Calculated properties

Formula	Symmetry	Method	Volume [A^3/atom]
La1 Si1 Ta1	P4/nmm, no. 129	DFT (r2SCAN)	23.1